Hf0.5Zr0.5O2 (polar orthorhombic Pca2₁) doped with Ca on 3.12% of the cation sublattice and charge-balanced by vacancies on 1.56% of O sites ((001) epitaxial film, biaxial strain of +3%, alloy modelled by one Zr16Hf15CaO63 SQS, spatially uniform switching by oxygen transit through the metal planes, via Pbcm) was studied in LDA (remark: not checked against measurements), where its ferroelectric switching energy barrier equals 141.0 meV per formula unit, its energy of the switched state relative to the initial state, with the dopant sites unchanged equals 0.5 meV per formula unit and its c-axis spontaneous polarization, half the polarization change on switching equals 68.1 μC/cm2.
HfO2 (polar orthorhombic Pca2₁) doped with Ba on 3.12% of the cation sublattice and charge-balanced by vacancies on 1.56% of O sites ((111) epitaxial film, biaxial strain of +1%, alloy modelled by one Hf31BaO63 SQS, spatially uniform switching by oxygen transit through the metal planes, via Pbcm) was studied in r2SCAN (remark: not checked against measurements), where its ferroelectric switching energy barrier equals 174.8 meV per formula unit, its energy of the switched state relative to the initial state, with the dopant sites unchanged equals 1.3 meV per formula unit and its c-axis spontaneous polarization, half the polarization change on switching equals 68.1 μC/cm2.
polar orthorhombic (Pca21) ZrO2 with Sr on 3.12% of the cation sites and compensating vacancies on 1.56% of the O sites ((001) film at +2% biaxial strain, one quasi-random Zr31SrO63 cell, uniform polarization reversal with the polar and spacer layers swapping roles) was studied in PBEsol (remark: not checked against measurements), where its ferroelectric switching energy barrier equals 18.2 meV per formula unit, its energy of the switched state relative to the initial state, with the dopant sites unchanged equals 13.4 meV per formula unit and its c-axis spontaneous polarization, half the polarization change on switching equals 42.0 μC/cm2.
wurtzite GaN with Sc on 8.33% of the cation sites ((0001) film at -2% biaxial strain, one quasi-random Ga44Sc4N48 cell, uniform polarization reversal through the layered hexagonal structure) was studied in LDA (remark: not checked against measurements), where its ferroelectric switching energy barrier equals 623.2 meV per formula unit and its energy of the switched state relative to the initial state, with the dopant sites unchanged equals -0.1 meV per formula unit.
Within LDA, wurtzite AlN with Zn on 8.33% of the cation sites and Ta on 4.17% of the cation sites (stress-free, one quasi-random Al42Zn4Ta2N48 cell, uniform polarization reversal through the layered hexagonal structure) (remark: not checked against measurements) is found to have a ferroelectric switching energy barrier of 179.0 meV per formula unit, an energy of the switched state relative to the initial state, with the dopant sites unchanged of 1.7 meV per formula unit and a c-axis spontaneous polarization, half the polarization change on switching of 133.4 μC/cm2.
Within r²SCAN+rVV10, wurtzite-structure AlN containing 25 at.% zinc and 8.33 at.% tungsten relative to total cations (no applied stress, one quasirandom Al32Zn12W4N48 supercell, single-domain homogeneous reversal by way of the h-BN-type structure) (remark: not checked against measurements; a structure wasn't relaxed in its final electronic state; an electronic state is unsure; a structure has almost no gap, so the k-mesh may be too coarse) is found to have a ferroelectric switching energy barrier of 208.1 meV per formula unit and an energy of the switched state relative to the initial state, with the dopant sites unchanged of 20.1 meV per formula unit.
Within HSE06 on r²SCAN+rVV10 geometries, wurtzite-structure GaN containing 4.17 at.% zinc and 2.08 at.% tantalum relative to total cations (no applied stress, one quasirandom Ga45Zn2TaN48 supercell, single-domain homogeneous reversal by way of the h-BN-type structure) (remark: not checked against measurements) is found to have a ferroelectric switching energy barrier of 443.7 meV per formula unit.
ZrO2 (polar orthorhombic Pca2₁) doped with Fe on 18.8% of the cation sublattice and charge-balanced by vacancies on 4.69% of O sites (fully relaxed, one Zr26Fe6O61 SQS, uniform shift-across (SA) switching path through Pbcm, O passing through the cation planes) was studied in HSE06 on r²SCAN+rVV10 geometries (remark: not checked against measurements), where its ferroelectric switching energy barrier equals 146.9 meV per formula unit.
Within r2SCAN, ZrO2 (polar orthorhombic Pca2₁) doped with Al on 6.25% of the cation sublattice and charge-balanced by vacancies on 1.56% of O sites (biaxially strained (0%) (111) film, single Zr30Al2O63 SQS, coherent polarization reversal by exchange of the polar and nonpolar spacer layers) (remark: not checked against measurements) is found to have a ferroelectric switching energy barrier of 25.3 meV per formula unit, an energy of the switched state relative to the initial state, with the dopant sites unchanged of 19.4 meV per formula unit and a c-axis spontaneous polarization, half the polarization change on switching of 36.9 μC/cm2.
Within r2SCAN, wurtzite-structure AlN containing 25 at.% magnesium and 25 at.% hafnium relative to total cations (no applied stress, one quasirandom Al24Mg12Hf12N48 supercell, single-domain homogeneous reversal by way of the h-BN-type structure) (remark: not checked against measurements) is found to have a ferroelectric switching energy barrier of 45.6 meV per formula unit, an energy of the switched state relative to the initial state, with the dopant sites unchanged of -4.7 meV per formula unit and a c-axis spontaneous polarization, half the polarization change on switching of 102.6 μC/cm2.
polar orthorhombic (Pca21) Hf0.5Zr0.5O2 ((001) film at 0% biaxial strain, one quasi-random Hf16Zr16O64 cell, lowest unconstrained path found for polarization reversal in 32 formula units) was studied in HSE06 on r²SCAN+rVV10 geometries (remark: not checked against measurements), where its ferroelectric switching energy barrier equals 38.9 meV per formula unit.
Within r2SCAN, Ga- and Ta-codoped o-ZrO2 (Pca2₁), Ga at 3.12% and Ta at 3.12% of the cation sublattice (zero external stress, one special quasi-random Zr30GaTaO64 cell, domain-wall-free switching with interchange of the spacer and polar layers) (remark: not checked against measurements; another path to the same state is lower) is found to have a ferroelectric switching energy barrier of 56.4 meV per formula unit.
Pca2₁ ZrO2 with 6.25% Sc on cation sites and 3.12% F on anion sites (fully relaxed, one Zr30Sc2O62F2 SQS, uniform shift-across (SA) switching path through Pbcm, O passing through the cation planes) was studied in r²SCAN+rVV10 (remark: not checked against measurements), where its ferroelectric switching energy barrier equals 123.4 meV per formula unit, its energy of the switched state relative to the initial state, with the dopant sites unchanged equals 0.0 meV per formula unit and its c-axis spontaneous polarization, half the polarization change on switching equals 64.7 μC/cm2.
Within r²SCAN+rVV10, wurtzite Al0.75Sc0.25N with Gd on 12.5% of the cation sites (stress-free, one quasi-random Al30Sc12Gd6N48 cell, lowest unconstrained path found for polarization reversal in 48 formula units) (remark: not checked against measurements) is found to have a ferroelectric switching energy barrier of 49.3 meV per formula unit.
Within LDA, O-deficient orthorhombic Pca2_1 HfO2 with uncompensated vacancies on 1.56% of the O sites ((111) film at +2% biaxial strain, Hf32O63 cell, uniform polarization reversal with the polar and spacer layers swapping roles) (remark: not checked against measurements; another path to the same state is lower) is found to have a ferroelectric switching energy barrier of 110.3 meV per formula unit.
Within r²SCAN+rVV10, Pca21-phase ZrO2 doped with 3.12% Ga and 3.12% Sc (cation-site basis) and containing 1.56% compensating O vacancies (O-site basis) (fully relaxed, one Zr30GaScO63 SQS, lowest unconstrained polarization switching pathway found for 32 f.u.) (remark: not checked against measurements) is found to have a ferroelectric switching energy barrier of 29.9 meV per formula unit.
polar orthorhombic (Pca21) Hf0.5Zr0.5O2 with Y on 6.25% of the cation sites and compensating vacancies on 1.56% of the O sites ((111) film at 0% biaxial strain, one quasi-random Hf15Zr15Y2O63 cell, lowest unconstrained path found for polarization reversal in 32 formula units) was studied in PBEsol (remark: not checked against measurements), where its ferroelectric switching energy barrier equals 39.5 meV per formula unit.
Ti-doped wurtzite Al0.67Sc0.33N with Ti on 6.25% of cation sites and charge-compensating vacancies on 2.08% of cation sites (no applied stress, one quasirandom Al28Sc16Ti3N48 supercell, single-domain homogeneous reversal by way of the h-BN-type structure) was studied in r²SCAN+rVV10 (remark: not checked against measurements), where its ferroelectric switching energy barrier equals 42.7 meV per formula unit, its energy of the switched state relative to the initial state, with the dopant sites unchanged equals 10.1 meV per formula unit and its c-axis spontaneous polarization, half the polarization change on switching equals 90.4 μC/cm2.
Within LDA, polar orthorhombic (Pca21) Hf0.5Zr0.5O2 with Gd on 3.12% of the cation sites, Sc on 3.12% of the cation sites and compensating vacancies on 1.56% of the O sites (stress-free, one quasi-random Hf15Zr15GdScO63 cell, uniform polarization reversal with oxygen crossing the cation planes, through Pbcm) (remark: not checked against measurements) is found to have a ferroelectric switching energy barrier of 147.4 meV per formula unit, an energy of the switched state relative to the initial state, with the dopant sites unchanged of -0.9 meV per formula unit and a c-axis spontaneous polarization, half the polarization change on switching of 66.9 μC/cm2.
Within r2SCAN, polar orthorhombic (Pca21) HfO2 with uncompensated vacancies on 3.12% of the O sites (stress-free, Hf32O62 cell, lowest unconstrained path found for polarization reversal in 32 formula units) (remark: not checked against measurements; may be too low; a path that begins at a vacancy wasn't tried) is found to have a ferroelectric switching energy barrier of 64.8 meV per formula unit.
Within LDA, wurtzite GaN alloyed with Sc at 41.7% of the cation sites ((0001) thin film, +3% epitaxial strain, one Ga28Sc20N48 SQS supercell, lowest unconstrained path found for ferroelectric switching of 48 f.u.) (remark: not checked against measurements) is found to have a ferroelectric switching energy barrier of 46.2 meV per formula unit.
cerium-doped ZrO2 in the polar Pca2_1 phase, Ce on 18.8% of cation sites (fully relaxed, one Zr26Ce6O64 SQS, uniform shift-across (SA) switching path through Pbcm, O passing through the cation planes) was studied in LDA (remark: not checked against measurements), where its ferroelectric switching energy barrier equals 126.4 meV per formula unit, its energy of the switched state relative to the initial state, with the dopant sites unchanged equals 0.9 meV per formula unit and its c-axis spontaneous polarization, half the polarization change on switching equals 78.5 μC/cm2.
wurtzite Al0.75Sc0.25N with Y on 16.7% of the cation sites ((0001) film at -2% biaxial strain, one quasi-random Al28Sc12Y8N48 cell, uniform polarization reversal through the layered hexagonal structure) was studied in LDA (remark: not checked against measurements), where its ferroelectric switching energy barrier equals 298.8 meV per formula unit and its energy of the switched state relative to the initial state, with the dopant sites unchanged equals -2.7 meV per formula unit.
Within HSE06 on r²SCAN+rVV10 geometries, polar orthorhombic (Pca21) Hf0.5Zr0.5O2 with Al on 6.25% of the cation sites and compensating vacancies on 1.56% of the O sites ((001) film at -2% biaxial strain, one quasi-random Hf15Zr15Al2O63 cell, lowest unconstrained path found for polarization reversal in 32 formula units) (remark: not checked against measurements) is found to have a ferroelectric switching energy barrier of 29.7 meV per formula unit.